Compound  Space group  Case  Theory  Remark  Result
LaHBr2  P63/mmc  neutral H vacancy, 32-atom cell  rev-vdW-DF2  -  total spin magnetic moment of the cell 1.001 μB; largest atomic spin magnetic moment 0.131 μB
Sr2HfZrO6  I4/m, No. 87  -  DFT-PBEsol  -  mean atomic volume 13.6 Å³ per atom
Rh2Pt9Au  P4/mmm, No. 123  neutral N_{i} center, 24-atom cell, from the pure elements  DFT-PBEsol  -  defect formation enthalpy ΔHf 2.02 eV
K3Na2I5(010)  Immm, No. 71  3.4 Å film  DFT-HSE06  -  conduction band minimum below the vacuum level 1.60 eV
V6Mo2Mn  C2/m, No. 12  -  MACE-MPA-0 (machine-learned potential)  -  mean atomic volume 13.6 Å³ per atom
ScRhPtSn  I-4m2  -  DFT-r2SCAN  -  electronic DOS in a window of about ±0.2 eV centered on the Fermi energy 0.346 states/eV per atom; mean Fermi velocity ⟨vF⟩ 3.322 10⁵ m/s
In2S3  Pbam  sheet, 2 layers  mTASK  -  conduction band minimum below the vacuum level 3.67 eV
Ag3Cu2Al3  P3m1, No. 156  neutral Al_{Cu} center (next to 3 Ag and 9 Cu), 32-atom cell, from the pure elements  DFT-r2SCAN  -  defect formation enthalpy ΔHf -0.80 eV
InGa4AlSb6  Pm  -  SCAN  -  calculated gap between the highest occupied and lowest unoccupied levels 0.000 eV
Mg3Y2Cu  P63/mmc  -  DFT-HSE06  -  electronic DOS in a window of about ±0.4 eV centered on the Fermi energy 0.796 states/eV per atom
MgScPt6  P4/mmm, No. 123  -  DFT-r2SCAN  -  mean atomic volume 15.4 Å³ per atom
Co3Ni4Cu  P4mm, No. 99  Rh_{Co} center (next to 8 Co and 4 Cu), 16.7% Rh  HLE17  -  electronic DOS in a window of about ±0.4 eV centered on the Fermi energy 0.972 states/eV per atom; electron spin polarization in an energy window around EF -73.99 %; total spin magnetic moment of the cell 13.95 μB; largest atomic spin magnetic moment 1.868 μB
Nb5Se4(101)  I4/m, No. 87  9.7 Å film  DFT-r2SCAN  -  ⟨dNN⟩ 2.611 Å; z_max − z_min of the slab's atomic positions 8.529 Å; minimum distance between any two atoms 2.499 Å
Cd3Hg2S2Te3(11-20)  R3m, No. 160  8.8 Å film  vdW-DF2  -  conduction band minimum below the vacuum level 4.20 eV
LaAu2ZnAl  -  (100) film, about 8 Å thick, with Si for the outermost Al  DFT-r2SCAN  -  work function Φ 3.59 eV
CaAl2Se2Te2  Cccm, No. 66  -  DFT-PBEsol  -  E_form -0.95 eV per atom
Co4PdNi3  C2/m, No. 12  neutral V_{Pd} center, 32-atom cell  DFT-r2SCAN  -  electronic DOS in a window of about ±0.4 eV centered on the Fermi energy 0.983 states/eV per atom; electron spin polarization in an energy window around EF -71.80 %; total spin magnetic moment of the cell 39.87 μB; largest atomic spin magnetic moment 2.056 μB
Hg2SiS4  I-4, No. 82  neutral V_{S} center, 35-atom cell  DD-PBE0  -  calculated largest energy gap near the Fermi level 2.430 eV; calculated gap between the highest occupied and lowest unoccupied levels 2.430 eV
InGaF6  P-31c  neutral O interstitial, 48-atom cell, from the pure elements  DFT-PBEsol  -  defect formation enthalpy ΔHf 2.57 eV
Ru2Ni  Cmcm  (001) surface, 8.4 Å film  DFT-r2SCAN  -  work function Φ 5.11 eV
MgNbCo2(110)  Fm-3m, No. 225  6.3 Å film  r2SCAN+rVV10  -  work function Φ 4.44 eV
Bi2O2Se(100)  C2/c, No. 15  8.3 Å film  BEEF-vdW  doubtful: it includes the strain energy of another functional's geometry  specific surface energy 0.23 J/m^2
SrCaSi4(11-20)  P-3m1, No. 164  5.9 Å film  DFT-PBEsol  -  work function Φ 3.78 eV
Ta5Pt(100)  C2/m, No. 12  4.8 Å film  r2SCAN+SOC  -  work function Φ 3.65 eV